First-principles data

Compound  Space group  Case  Functional  Result
In5GaP3As3  Cm  neutral In vacancy (site 5 of 5), 36-atom cell  r²SCAN  calculated widest gap near the Fermi level 0.648 eV; calculated gap between filled and empty levels 0.000 eV
KAsF6  C2/m  (001) slab, 12.6 Å slab  HISS  electron affinity 2.71 eV